Calculated properties

We ran HSE06+SOC on monoclinic MoZnF6 (C2/m) and found that its calculated Eg is 2.24 eV. When CsZnInP2 (C2/m) is calculated with DFT-LDA (remark: doubtful: it includes the strain energy of another functional's geometry), the formation energy is -0.33 eV atom⁻¹. We ran GGA-PBEsol on tetragonal VY2AsO8 (I-4m2) and found that its electron band mass is 2.13 m_e. We ran r²SCAN on trigonal Ni2SnS3 (P-3m1) (remark: doubtful) and found that its magnetic moment is 0.15 μ_B/atom. We ran DFT-LDA on an orthorhombic InNi2Zr2(110) slab (Cmmm) (t_film = 11.3 Å) (remark: doubtful: it includes the strain energy of another functional's geometry) and found that its surface energy γ is 2.16 J/m². When a monoclinic CrNbTe5(010) slab (P2_1/m) (t_film = 5.7 Å) is calculated with r²SCAN, the calculated Eg is 0.25 eV. When tetragonal Sn2FeCrCu4S8 (I-4m2) is calculated with MACE-MPA-0 (machine-learned potential), the polycrystalline transverse sound velocity is 1.897 km/s and the elastic Debye temperature θD is 233.3 K. When a gold substitutional on tantalum (site 1 of 2) in monoclinic tantalum triselenide (TaSe3) (P2_1/m) (1/12 substitution) is calculated with optB88-vdW, the N(E) within ~0.4 eV of EF is 0.276 states/eV per atom. When an orthorhombic RuV2(001) slab (Cmcm) (t_film = 8.4 Å) is calculated with GGA-PBEsol, the E_vac − EF is 4.83 eV. We ran r²SCAN on a monoclinic Al3Cu2Sr4(110) slab (C2/m) (t_film = 11.7 Å) and found that its N(E) within ~0.2 eV of EF is 0.630 states/eV per atom. When a zinc substitutional on cobalt in monoclinic CoRh2LaB (P2/m) (1/6 substitution) is calculated with HSE (remark: doubtful: the cell isn't fully relaxed), the substitution energy E_sub is 0.44 eV. When tetragonal Cu2BeSiTe4 (I-42m) is calculated with r²SCAN, the a-axis length is 5.815 Å and the c is 11.88 Å.